Simulation summary

formula; system; functional; remark; NQCC C_Q for ¹⁷O [MHz]
amorphous InGaZnO4 of low density (5.24 g/cm³); "O atom (bonded to 1 In and 2 Ga; 3.16 Å from the defect) at an O vacancy (charge 0; the missing O was bonded to 2 In and 2 Zn; nearest metals In at 1.7 Å, Zn at 1.9 Å, In at 2.1 Å, Zn at 2.1 Å and Ga at 3.4 Å)"; LAK on r2SCAN geometries; "such values missed their lab check; a learned potential made the glass"; 4.47